AM05 predicts that Ba2NbO6Sb [#12] (remark: doubtful) has a hole mass (harmonic mean over directions) of 0.301 m_e.
M06-SX gives MgTlF3 [Pm-3m] (at 8 GPa) a calculated smallest direct gap of 5.498 eV.
rSCAN gives AlGa3O8Zn2 [#166] (remark: doubtful: it includes the strain energy of another functional's geometry) an energy of formation of -2.24 eV/atom.
PBEsol+SOC gives Ni2O6TiZr [#146] a largest spin moment on one atom of 1.531 μB and a largest orbital moment on one atom, in size of 0.152 μB.
DFT (PBEsol) predicts that SnSiS2Se2 [C2] has an energy of formation of -0.43 eV/atom.
DFT (PBEsol) gives AgHfSc2 [#123] a density of states within about 0.2 eV of the Fermi level of 1.026 states/eV per atom, a mean Fermi velocity of 2.808 10⁵ m/s, a shear modulus (Hill average) of 41.62 GPa, a Young's modulus (Hill average) of 107.3 GPa, an elastic constant C11 of 148.8 GPa and an elastic constant C12 of 37.33 GPa.
PET-OMAD-S (machine-learned potential) gives Sr3PdAs4 [Immm] (remark: without LO-TO splitting) a top optical phonon of 250 cm-1.
HSE06 hybrid DFT gives MgO6SnY2 [#148] a calculated band gap of 5.80 eV.
DFT (PBEsol) predicts that Cd2Si2P3As [C2] has an energy of formation of -0.18 eV/atom.
PET-OMat-S (machine-learned potential) gives ordered InP0.8Sb0.2 [#82] an energy of formation of -0.19 eV/atom.
HISS gives CaAgZn2Al [Imm2] (on the lattice of SrAgZn2Al) a calculated band gap of 0.00 eV.
vdW-DF-cx gives Al3Co2Ti [#123] a density of states within about 0.2 eV of the Fermi level of 0.523 states/eV per atom.